Task: estimate the PBEsol result for randomly distributed Si vacancies in Ru₂Si (space group Pnma, No. 62) (c = 6.2/100 per lattice site, or 19% relative to Si sites only) (remark: many defects may have changed form on relaxing; a cell changed shape, which a film might not allow; not fully relaxed).
Answer: root mean square deviation (RMSD) of atomic positions from the lattice sites 0.33 angstrom and largest principal strain against the perfect crystal at equal volume (in any cell, uncertain by up to 2 points) 3.7 %